DFT results

HISS run on an O vacancy with added 2 H near the interface of amorphous HfO2 on monolayer WS2, 1.1 Å into the amorphous HfO2 from interface 1 (remark: one site in one model; a metastable level in HSE06; the passivant doesn't stay bonded at the defect; the same calculation in HSE06 missed its lab check) finished: Fermi level at the +3/+2 charge-state crossover, relative to the monolayer WS2 VBM = 0.22 eV